First-principles data

crystal; space group; case; theory; result
monoclinic YAgAl; No. 12; -; PET-OMat-S (machine-learned potential); bulk modulus 72 GPa
monoclinic Sr₃Ga₂As₄; No. 15; under biaxial strain of -0.8% in the (100) plane; DFT (PBEsol); "hole mass (harmonic mean over directions) 0.201 m_e; energy relative to the unstrained cell 1.197 meV/atom; mean in-plane stress, positive in tension -0.811 GPa"
trigonal Ga₆N₄PAs; No. 156; -; optB88-vdW; formation energy -0.35 eV per atom
orthorhombic Mg₈SeTe₇; No. 25; under uniaxial strain of +3% in the [010] direction; DFT (PBEsol); "hole mass (harmonic mean over directions) 0.423 m_e; energy relative to the unstrained cell 2.882 meV/atom; uniaxial stress, positive in tension 0.940 GPa"